Simulation summary

r²SCAN+rVV10 predicts that orthorhombic GaNpBr4 (Imma, no. 74) has a formation energy of -1.4 eV per atom.
r2SCAN meta-GGA predicts that hexagonal LaMg2 (P6/mmm, no. 191) has a formation energy of -0.1 eV per atom.
r²SCAN+U gives monoclinic PaPu2F12 (C2/m, no. 12) a formation energy of -4.0 eV per atom.
r²SCAN+rVV10 predicts that triclinic C7H16AgN3O4 (P-1, no. 2) has a formation energy of -0.3 eV per atom.
r2SCAN meta-GGA gives orthorhombic CaAu7Ga2Sn2 (Cmmm, no. 65) a formation energy of -0.2 eV per atom.
r2SCAN meta-GGA gives tetragonal Rh3Ir2Cu (P4/mmm, no. 123) a formation energy of 0.0 eV per atom.
r2SCAN meta-GGA predicts that monoclinic Sr2AgIn2 (C2/m, no. 12) has a formation energy of -0.5 eV per atom.
r2SCAN meta-GGA gives Pa2Pt4BeSi3 (P-4m2) a formation energy of -1.0 eV per atom.
r2SCAN meta-GGA gives tetragonal Sc2InGe2 (P4/mbm, no. 127) a formation energy of -0.6 eV per atom.
r2SCAN meta-GGA gives tetragonal ordered Ag3Ga0.25Al0.75 (P4/mmm, no. 123) a formation energy of 0.0 eV per atom.
r2SCAN meta-GGA predicts that tetragonal Sc2RuGe (P4/mmm, no. 123) has a formation energy of -0.7 eV per atom.
r²SCAN+rVV10 gives rhombohedral ordered Zr0.75Ti0.25S2 (R-3m, no. 166) a formation energy of -1.7 eV per atom.
r2SCAN meta-GGA predicts that orthorhombic Sr3Rh2Ge7 (Cmmm, no. 65) has a formation energy of -0.5 eV per atom.
r2SCAN meta-GGA gives orthorhombic NdPtGa (Pnma, no. 62) a formation energy of -1.1 eV per atom.
r²SCAN+rVV10 predicts that orthorhombic BaLa2Te3 (Immm, no. 71) has a formation energy of -1.9 eV per atom.
r2SCAN meta-GGA predicts that tetragonal Tl4WO5 (I4/m, no. 87) has a formation energy of -1.4 eV per atom.